HSEsol run on Ag2HgSiTe2Se2 (C2, monoclinic) finished: calculated minimum direct band gap = 0.83 eV, calculated Eg (with SOC) = 0.67 eV, crystal density = 6.47 g/cm3, energy relative to competing phases = 56 meV per atom
HSE06 run on alpha-CsHF2 (I4/mcm) finished: calculated minimum direct band gap = 8.62 eV